Calculated properties

With r²SCAN+D4, we obtain for 3C-silicon carbide (+0.75% shear strain between [110] and [001]) a softest optical mode frequency at q = 0 (negative if unstable) of 798.2 cm⁻¹, an average high-frequency dielectric constant of 6.505 and a direction-averaged n(0) of 2.550. In experiments on unstrained SiC (3C, F-43m), the electronic permittivity is 6.52 and the refractive index is 2.7 (at 500 nm).
Calculations on Al3P2As in #119 with DD-RSH-CAM yield a calculated minimum direct band gap of 2.694 eV.